With MS1, we obtain for the (11-20) face of Pb2SnSTe2 (P3m1) (t_film = 8.8 Å) a VBM depth below vacuum of 4.62 eV. With HSE, we obtain for a neutral Mg-on-Cd antisite (MgCd) (site 1 of 2) in MgCd2Zn3Se6 (P3m1) (36 atoms per supercell) a computed largest Eg near the Fermi energy of 2.070 eV and a computed ε(lowest unoccupied) − ε(highest occupied) of 2.070 eV.